Calculated properties

DFT (r2SCAN) gives orthorhombic gallium arsenate [#20] (at 600 K) a 50% quantile of the κL-weighted phonon frequency distribution for a 100 nm grain size of 60 cm^-1 and a 90% quantile of the κL-weighted phonon frequency distribution for a 100 nm grain size of 139 cm^-1.
DFT (r2SCAN) gives NaHgPO4 [Cmcm] (at 300 K) a 90% quantile of the κL-weighted phonon frequency distribution for a 100 nm grain size of 237 cm^-1.
DFT (r2SCAN) gives triclinic LiH2C5O4 [#2] (at 300 K) a 90% quantile of the κL-weighted phonon frequency distribution for a 100 nm grain size of 336 cm^-1.
r2SCAN+U predicts that monoclinic CaVP4O12 [#15] (at 300 K) has a 50% quantile of the κL-weighted phonon frequency distribution for a 100 nm grain size of 65 cm^-1 and a 90% quantile of the κL-weighted phonon frequency distribution for a 100 nm grain size of 242 cm^-1.
DFT (r2SCAN) predicts that tetragonal NaCuC2 [#123] (at 300 K) has a 90% quantile of the κL-weighted phonon frequency distribution for a 100 nm grain size of 308 cm^-1.
r2SCAN+U predicts that BaCo(SO4)2 [P-1] (at 300 K) has a 50% quantile of the κL-weighted phonon frequency distribution for a 100 nm grain size of 82 cm^-1.
DFT (r2SCAN) predicts that triclinic Ba2(C3O3N3)(OCN) [#2] (at 300 K) has a 90% quantile of the κL-weighted phonon frequency distribution for a 100 nm grain size of 138 cm^-1.
DFT (r2SCAN) predicts that buetschliite (K2Ca(CO3)2) (at 300 K) has a 90% quantile of the κL-weighted phonon frequency distribution for a 100 nm grain size of 210 cm^-1.
r2SCAN+U gives monoclinic iron(II) dihydrogen diphosphate [#15] (at 600 K) a 90% quantile of the κL-weighted phonon frequency distribution for a 100 nm grain size of 251 cm^-1.
r2SCAN+U predicts that quadruple perovskite LaCu3Fe4O12 (at 600 K) has a 50% quantile of the κL-weighted phonon frequency distribution for a 100 nm grain size of 89 cm^-1 and a 90% quantile of the κL-weighted phonon frequency distribution for a 100 nm grain size of 237 cm^-1.
DFT (r2SCAN) gives skutterudite IrP3 [Im-3] (at 600 K) a 50% quantile of the κL-weighted phonon frequency distribution for a 100 nm grain size of 94 cm^-1 and a 90% quantile of the κL-weighted phonon frequency distribution for a 100 nm grain size of 178 cm^-1.
DFT (r2SCAN) predicts that KSn4(PO4)3 [R3c] (at 300 K) has a 90% quantile of the κL-weighted phonon frequency distribution for a 100 nm grain size of 119 cm^-1.
r2SCAN+rVV10 gives monoclinic CaSn5Te6 [#12] (at 300 K) a 50% quantile of the κL-weighted phonon frequency distribution for a 100 nm grain size of 47 cm^-1 and a 90% quantile of the κL-weighted phonon frequency distribution for a 100 nm grain size of 92 cm^-1.
DFT (r2SCAN) gives trigonal AgCuZnF6 [#163] (at 300 K) a 50% quantile of the κL-weighted phonon frequency distribution for a 100 nm grain size of 57 cm^-1 and a 90% quantile of the κL-weighted phonon frequency distribution for a 100 nm grain size of 166 cm^-1.
DFT (r2SCAN) predicts that rhombohedral Be2(BO3)F [#167] (at 300 K) has a 50% quantile of the κL-weighted phonon frequency distribution for a 100 nm grain size of 205 cm^-1 and a 90% quantile of the κL-weighted phonon frequency distribution for a 100 nm grain size of 557 cm^-1.
DFT (r2SCAN) predicts that triclinic AgH3C5O3S [#2] (at 300 K) has a 90% quantile of the κL-weighted phonon frequency distribution for a 100 nm grain size of 113 cm^-1.
r2SCAN+U gives cubic Sr2CoTaO6 [#225] (at 600 K) a 50% quantile of the κL-weighted phonon frequency distribution for a 100 nm grain size of 144 cm^-1 and a 90% quantile of the κL-weighted phonon frequency distribution for a 100 nm grain size of 394 cm^-1.
DFT (r2SCAN) gives kieserite-type MgSeO4·H2O (at 300 K) a 90% quantile of the κL-weighted phonon frequency distribution for a 100 nm grain size of 207 cm^-1.
r2SCAN+U predicts that rhombohedral MnFe2Sb2(PO4)6 [#148] (at 300 K) has a 50% quantile of the κL-weighted phonon frequency distribution for a 100 nm grain size of 93 cm^-1.
DFT (r2SCAN) predicts that monoclinic LaCrO4(OH) [#14] (at 300 K) has a 90% quantile of the κL-weighted phonon frequency distribution for a 100 nm grain size of 247 cm^-1.
DFT (r2SCAN) gives orthorhombic niobium oxyphosphate [#33] (at 300 K) a 50% quantile of the κL-weighted phonon frequency distribution for a 100 nm grain size of 164 cm^-1.
DFT (r2SCAN) gives cubic NaYRuH6 [#216] (at 300 K) a 50% quantile of the κL-weighted phonon frequency distribution for a 100 nm grain size of 102 cm^-1 and a 90% quantile of the κL-weighted phonon frequency distribution for a 100 nm grain size of 182 cm^-1.
r2SCAN+U predicts that A-site-ordered perovskite CaCu3Mn4O12 (at 300 K) has a 50% quantile of the κL-weighted phonon frequency distribution for a 100 nm grain size of 122 cm^-1 and a 90% quantile of the κL-weighted phonon frequency distribution for a 100 nm grain size of 301 cm^-1.
DFT (r2SCAN) gives rhombohedral Sr2BN2Br [#166] (at 300 K) a 50% quantile of the κL-weighted phonon frequency distribution for a 100 nm grain size of 76 cm^-1 and a 90% quantile of the κL-weighted phonon frequency distribution for a 100 nm grain size of 134 cm^-1.